Simulation summary

Task: estimate the HSE06 result for SiCN2 [Pmn21].
Answer: energy of mixing ΔE_mix (reference states: CN and SiN, both in space group Pnnm) 265.4 meV atom⁻¹

Q: What does HSE06 give for SiC3N4 [Pm]?
A: The energy of mixing ΔE_mix (reference states: CN and SiN, both in space group Pnnm) is 244.0 meV atom⁻¹.